tetragonal CoLa4Sb2 [No. 139]; r2SCAN+rVV10; interband ε2 at 0.5 eV 42; interband ε2 at 0.75 eV 25; interband ε2 at 1 eV 21; interband ε2 at 1.25 eV 15; interband ε2 at 1.5 eV 14; interband ε2 at 2 eV 12
tetragonal Ag3Al4AuLa2 [No. 115]; DFT-r2SCAN; interband ε2 at 3 eV 6.4; interband ε2 at 5 eV 8.6
hexagonal CaIn4Mg6 [No. 187]; DFT-r2SCAN; interband ε2 at 0.5 eV 96; interband ε2 at 0.75 eV 70; interband ε2 at 1 eV 47; interband ε2 at 1.25 eV 28; interband ε2 at 1.5 eV 31; interband ε2 at 2 eV 34
tetragonal MgRu4Sn3 [No. 139]; DFT-r2SCAN; interband ε2 at 0.5 eV 14; interband ε2 at 0.75 eV 4.5; interband ε2 at 1 eV 3.0; interband ε2 at 1.25 eV 4.2; interband ε2 at 1.5 eV 6.7; interband ε2 at 2 eV 16
tetragonal GaIr2Mo [No. 123]; DFT-r2SCAN; interband ε2 at 0.5 eV 28; interband ε2 at 0.75 eV 21; interband ε2 at 1 eV 28; interband ε2 at 1.25 eV 30; interband ε2 at 1.5 eV 30; interband ε2 at 2 eV 41
orthorhombic Ba2BiSbSn [No. 59]; r2SCAN+rVV10; interband ε2 at 0.5 eV 11; interband ε2 at 0.75 eV 14; interband ε2 at 1 eV 19; interband ε2 at 1.25 eV 26; interband ε2 at 1.5 eV 18; interband ε2 at 2 eV 12
tetragonal CaGe2Ir2 [No. 129]; DFT-r2SCAN; interband ε2 at 0.5 eV 52; interband ε2 at 0.75 eV 47; interband ε2 at 1 eV 36; interband ε2 at 1.25 eV 28; interband ε2 at 1.5 eV 28; interband ε2 at 2 eV 15
rhombohedral Au4CuYZn2 [No. 166]; DFT-r2SCAN; interband ε2 at 0.5 eV 39; interband ε2 at 0.75 eV 47; interband ε2 at 1 eV 51; interband ε2 at 1.25 eV 34; interband ε2 at 1.5 eV 29; interband ε2 at 2 eV 12
rhombohedral Al7La3Mg2 [No. 166]; DFT-r2SCAN; interband ε2 at 3 eV 17; interband ε2 at 5 eV 6.7
orthorhombic Au9Ca2Mg3 [No. 21]; DFT-r2SCAN; interband ε2 at 0.5 eV 56; interband ε2 at 0.75 eV 35; interband ε2 at 1 eV 36; interband ε2 at 1.25 eV 32; interband ε2 at 1.5 eV 27; interband ε2 at 2 eV 19
orthorhombic CaGe2Ir [No. 71]; DFT-r2SCAN; interband ε2 at 0.5 eV 54; interband ε2 at 0.75 eV 32; interband ε2 at 1 eV 26; interband ε2 at 1.25 eV 21; interband ε2 at 1.5 eV 21; interband ε2 at 2 eV 14
rhombohedral AgAu3Zn4 [No. 166]; DFT-r2SCAN; interband ε2 at 3 eV 11; interband ε2 at 5 eV 3.3
Chevrel-phase Mo6Se8Tl; DFT-r2SCAN; interband ε2 at 3 eV 13; interband ε2 at 5 eV 12
hexagonal CuSnZr [No. 194]; DFT-r2SCAN; interband ε2 at 3 eV 14; interband ε2 at 5 eV 12
hexagonal Cu3DyGa2 [No. 191]; DFT-r2SCAN; interband ε2 at 0.5 eV 88; interband ε2 at 0.75 eV 41; interband ε2 at 1 eV 22; interband ε2 at 1.25 eV 16; interband ε2 at 1.5 eV 18; interband ε2 at 2 eV 14
rhombohedral In6Sn [No. 148]; DFT-r2SCAN; interband ε2 at 3 eV 5.7; interband ε2 at 5 eV 1.1
monoclinic PS2SnY4 [No. 10]; DFT-r2SCAN; interband ε2 at 3 eV 8.5; interband ε2 at 5 eV 6.7
tetragonal AgMg2Ni2Zn5 [No. 127]; DFT-r2SCAN; interband ε2 at 3 eV 14; interband ε2 at 5 eV 3.9
monoclinic Mo2P3 [No. 12]; DFT-r2SCAN; interband ε2 at 3 eV 15; interband ε2 at 5 eV 16
tetragonal Cu2Mg4Y [No. 136]; DFT-r2SCAN; interband ε2 at 3 eV 8.2; interband ε2 at 5 eV 2.9
tetragonal Ni3RuTi8 [No. 123]; DFT-r2SCAN; interband ε2 at 0.5 eV 64; interband ε2 at 0.75 eV 52; interband ε2 at 1 eV 37; interband ε2 at 1.25 eV 36; interband ε2 at 1.5 eV 31; interband ε2 at 2 eV 25
tetragonal B8La5Si2 [No. 127]; DFT-r2SCAN; interband ε2 at 0.5 eV 38; interband ε2 at 0.75 eV 33; interband ε2 at 1 eV 22; interband ε2 at 1.25 eV 18; interband ε2 at 1.5 eV 16; interband ε2 at 2 eV 14
monoclinic Hf2Se6Ta [No. 12]; r2SCAN+rVV10; interband ε2 at 3 eV 3.7; interband ε2 at 5 eV 7.4
orthorhombic CaZn [No. 62]; DFT-r2SCAN; interband ε2 at 0.5 eV 74; interband ε2 at 0.75 eV 42; interband ε2 at 1 eV 29; interband ε2 at 1.25 eV 19; interband ε2 at 1.5 eV 13; interband ε2 at 2 eV 7.4